DFT results

Task: estimate the r2SCAN result for Mo5Ge3C (P63/mcm).
Answer: absorption of a small sphere in water (400 to 700 nm) 13 μm²/μm³ and absorption of a small sphere in water (700 to 1350 nm) 4.4 μm²/μm³

Task: estimate the r2SCAN result for Sr$_2$NiSi (strontium nickel silicide) (Amm2).
Answer: nearest neighbours (Ni–Si) 2.25 Å, nearest neighbours (Sr–Ni) 3.05 Å and nearest neighbours (Sr–Si) 3.07 Å

Q: What does r2SCAN+rVV10 give for KLiIrBr$_6$ (potassium lithium iridium bromide) (P-31c)?
A: The electrons per atom (filled shells, K 3p) is 6.0, the band centre from the Fermi level (filled shells, K 3p) is -12.64 eV, the electrons per atom (filled shells, Ir 5d) is 7.3, the band centre from the Fermi level (filled shells, Ir 5d) is -2.86 eV, the electrons per atom (filled shells, Br 4p) is 5.4 and the band centre from the Fermi level (filled shells, Br 4p) is -2.16 eV.

Task: estimate the GW (G₀W₀@HSE06) result for Ag$_3$AsO$_4$ (P-43n).
Answer: quasiparticle weight at valence top 0.78 and quasiparticle weight at conduction bottom 0.84

Q: What does r2SCAN+rVV10 give for C$_{12}$H$_{12}$O$_3$S (P-1)?
A: The field gradient Vzz (S) is -26.9 ×10²¹ V/m², the field gradient's asymmetry (S) is 0.63, the quadrupole coupling size (S) is 45.1 MHz and the highest NQR line (S) is 24.0 MHz.

Task: estimate the r2SCAN result for intermetallic ZrAuGaSn (Pmmm).
Answer: mean interband ε2 from 800 to 2500 nm 28

Q: What does r2SCAN+rVV10 give for Rb4CrS4 (P42/nmc)?
A: The nearest neighbours (Cr–S) is 2.20 Å and the nearest neighbours (Rb–S) is 3.35 Å.

Q: What does r2SCAN give for Cr$_2$Mn$_4$Al$_3$C$_3$ (chromium manganese aluminum carbide) (C2/c)?
A: The energy of formation is -0.17 eV/atom.